First-principles data

C16H11ClO (space group P1)
functional: r²SCAN+D3(BJ)-ATM
hole effective mass (harmonic mean over directions): 2.724 m_e

Al2N2OSZn2 (space group Pm)
functional: vdW-DF-C09
hole effective mass (harmonic mean over directions): 0.524 m_e

LiGaC (space group P63/mmc)
functional: DFT-LDA
hole effective mass (harmonic mean over directions): 0.367 m_e

As3Be4Rb (space group P4/mmm)
functional: r²SCAN+SOC
hole effective mass (harmonic mean over directions): 0.265 m_e

La4O8Pt (space group Cmmm)
functional: HSE06 hybrid DFT
remark: doubtful
hole effective mass (harmonic mean over directions): 4.827 m_e

Al4CdSb4Se (space group R3m)
functional: mBEEF
hole effective mass (harmonic mean over directions): 0.242 m_e

Br2HK (space group R-3m)
functional: BEEF-vdW
hole effective mass (harmonic mean over directions): 1.587 m_e
elastic stiffness coefficient c11: 10.70 GPa
elastic stiffness coefficient c12: 7.19 GPa
elastic stiffness coefficient c13: 9.54 GPa
elastic stiffness coefficient c33: 23.97 GPa

RbTaI6 (space group R-3m)
functional: SCAN
hole effective mass (harmonic mean over directions): 1.431 m_e

ordered KTa0.5Nb0.5O3 (space group Imm2)
functional: mBEEF
remark: doubtful
hole effective mass (harmonic mean over directions): 1.568 m_e

C18H12F4 (space group P-1), [010] axis strained uniaxially by -2%
functional: rVV10
remark: doubtful
hole effective mass (harmonic mean over directions): 0.630 m_e

Ruddlesden-Popper O4Sr2Ti, +1.5% (001) biaxial strain, out-of-plane dimension fixed
functional: mBJ
hole effective mass (harmonic mean over directions): 1.849 m_e

rhombohedral Bi2Te3 (space group R-3m), +2.4% uniaxial strain along [0001], other dimensions held
functional: rVV10
hole effective mass (harmonic mean over directions): 0.128 m_e
ΔE vs. the undeformed cell: 2.520 meV/atom
stress along the uniaxial loading direction (positive for tension): 0.872 GPa
experiment: unstrained Bi2Te3 (R-3m): hole mass = 0.2 m_e (300 K)

Cl6PbSr (space group R-3m)
functional: r²SCAN+rVV10
remark: doubtful
hole effective mass (harmonic mean over directions): 0.887 m_e

KInBa2Br6 (space group R3)
functional: DFT (PBEsol)
hole effective mass (harmonic mean over directions): 4.636 m_e

B4N5Sc (space group I-4)
functional: MS-PBEl
hole effective mass (harmonic mean over directions): 1.580 m_e

Ga2Te5 (space group I4/m), sheared by +1.12% between the [001] and [100] axes
functional: SCAN
remark: doubtful
hole effective mass (harmonic mean over directions): 0.470 m_e

B2InN3 (space group P63/m)
functional: optB88-vdW
hole effective mass (harmonic mean over directions): 1.664 m_e

C5H10N2Se2 (space group C2/c), on the lattice of C5H10N2S2
functional: r²SCAN+D3(BJ)
hole effective mass (harmonic mean over directions): 2.855 m_e

Ti2SiGeO8 (space group Pmma)
functional: DFT (PBEsol)
hole effective mass (harmonic mean over directions): 1.758 m_e

LiNaTe2Zn (space group P3m1), +3% (0001) biaxial strain, out-of-plane dimension fixed
functional: mTASK
hole effective mass (harmonic mean over directions): 0.586 m_e

Ba2Bi2O5 (space group P21/c)
functional: r2SCAN meta-GGA
hole effective mass (harmonic mean over directions): 1.462 m_e

ordered Rb1.5Na0.5S (space group P-4m2)
functional: HLE16
hole effective mass (harmonic mean over directions): 4.227 m_e

AlIn5P6 (space group Pm), (010)-plane biaxial strain: +0.75%
functional: GLLB-SC
hole effective mass (harmonic mean over directions): 0.235 m_e

ordered BaLaCuSe1.5S1.5 (space group Pm), +4.5% (001) biaxial strain, out-of-plane dimension fixed
functional: r2SCAN meta-GGA
remark: doubtful
hole effective mass (harmonic mean over directions): 2.425 m_e